According to r2SCAN on HSE06 geometries, a nitrogen-for-oxygen substitution complexed with a sulfur-for-oxygen substitution (NO–SO) in monoclinic HfO2 (charge 0, spin 1/2, on the O site with 4 Hf at a mean 2.20 Å and the O site with 3 Hf at a mean 2.08 Å, about C1 symmetry, nucleus: Hf with 5 O at 2.06 to 2.25 Å, 1 N at 2.18 Å and 1 S at 2.59 Å, 2.18 Å from the atom with the most spin) (remark: this charge is never the stable one; the isotropic part lacks core polarization) has an A_iso(¹⁷⁷Hf) of -15.4 MHz and a ¹⁷⁷Hf dipolar HFC A_dip (A∥ = A_iso + 2A_dip) of 1.96 MHz.